Calculated properties

1. Hf5NiSb3 (P63/mcm, hexagonal): r²SCAN+rVV10 modulus of rigidity (G) 71 GPa, modulus of elasticity 181 GPa
2. Ca3Co16MnO32 (P1, triclinic): r²SCAN+U modulus of rigidity (G) 57 GPa, modulus of elasticity 144 GPa